Ga2NP (P3m1), under biaxial strain of -1.2% in the (0001) plane | PET-OMAD-S (machine-learned potential) | volume 15.2 Å³ per atom
Pd2Si (P-62m), at 5 GPa | PBEsol | density of states within about 0.2 eV of the Fermi level 0.217 states/eV per atom
Zn2SeTe (R3m), under biaxial strain of -3% in the (0001) plane | PBEsol | volume 24.0 Å³ per atom
B2 CuZr | HSE06 (remark: doubtful) | largest spin moment on one atom 0.402 μB
Cu3In2GaO6 (P-3m1) | MACE-MPA-0 (machine-learned potential) | energy of formation -1.30 eV per atom
BaCaMn2Bi4 (P4mm), +2% biaxial strain in the (100) plane | PBE (remark: not the ground state) | spin polarisation near the Fermi level -18.83 % | largest spin moment on one atom 3.885 μB
ZrTaCN (P4/mmm), uniaxially strained by +1.6% along [001] | TPSS | theoretical band gap 0.00 eV
Nb2AsP (Imm2) | PBEsol | volume 16.3 Å³ per atom
Pb2ZrSnO6 (Pmm2), uniaxially strained by -0.75% along [100] | r2SCAN | volume 14.2 Å³ per atom
WReS3Se (P3m1) | PBE+D3(BJ) | energy of formation -0.55 eV per atom
Nb2CN (Pmmn), uniaxially strained by -1% along [001] | PW91 | theoretical band gap 0.00 eV
FeReO5 (P4/n) | PBE+U | energy of formation -1.81 eV per atom
Cs2Cd3P2Se (P6/mmm) | PET-OMat-S+D3(BJ) (machine-learned potential) | energy of formation 0.16 eV per atom
TiCoPt3Si10 (R3m) | r2SCAN | density of states within about 0.4 eV of the Fermi level 0.267 states/eV per atom
Zn4SSe2Te (Pmm2), -1% uniaxial strain along [100] | PBEsol | mean electron mass 0.11 electron masses
LaYGa2O6 (P4/mmm), under 12 GPa pressure | revPBE | volume 11.1 Å³ per atom